First-principles data

compound & space group & system & experimental value & method & remark & result \\
\hline
rhombohedral V2Nb3N5 & R-3m & - & - & GGA-PBEsol & - & lattice parameter a 3.019 Å; cell length c 36.87 Å; crystallographic density D_x 7.712 g/cm³; mean nearest-neighbour distance 2.113 Å; smallest first-neighbour distance of niobium 2.172 Å; longest Nb bond length in the first coordination shell 2.177 Å \\
SnSe & - & sheet & - & GGA-PBE & - & lowest zone-centre optic mode frequency (negative when imaginary) 45.62 cm⁻¹ \\
tetragonal CuAsO2 & P4mm & - & - & GGA-PBEsol & - & crystallographic density D_x 6.019 g/cm³; mean nearest-neighbour distance 2.012 Å; lattice parameter a 3.942 Å; cell length c 3.026 Å; ⟨d_NN⟩ (As site, 4-fold coordination) 2.074 Å \\
rutile SnO2 & P42/mnm & -1% biaxial strain in the (001) plane & unstrained SnO2 (rutile, P42/mnm): highest zone-centre phonon 782 cm⁻¹ (single crystal, B2g, Raman active) & GGA-PBE & without LO-TO splitting & maximum zone-center phonon frequency (no LO-TO splitting) 724 cm⁻¹ \\
VPt3Se8 & P2/m & - & - & PBE+D3(BJ) & - & total magnetic moment per atom 0.13 Bohr magnetons per atom \\
grattarolaite (Fe3PO7) & R3m & (0001) plane strained biaxially by -1.2% & - & LDA+U & not the ground state & calculated bandgap 1.64 eV \\
monoclinic silver plumbite & C2/c & (001) plane strained biaxially by -4.5% & - & GLLB-SC & doubtful & harmonic mean of the directional hole effective masses 0.951 m₀ \\
trigonal PtSeTe & P3m1 & (10-10) plane strained biaxially by -1.2% & - & rev-vdW-DF2 & - & V/N 22.3 Å³ per atom \\